First-principles data

Calculations on orthorhombic Al₂PtRh (space group Cmmm) with HSEsol yield a theoretical band gap of 0.00 eV.
Calculations on tetragonal Al₄CO₄ (space group I4̄) with SevenNet-l3i5+D3(BJ) (machine-learned potential) yield a G_VRH of 56.18 GPa, an E_Hill of 146.4 GPa, a C11 of 171.9 GPa, a C12 of 94.45 GPa, a C13 of 104.0 GPa and a C33 of 167.0 GPa.